[PET-OMat-S (machine-learned potential)] Cd2SeTe (I-42d): atomic volume = 33 Å^3/atom
[SG4] TaYN2 (R-3m): atomic volume = 12 Å^3/atom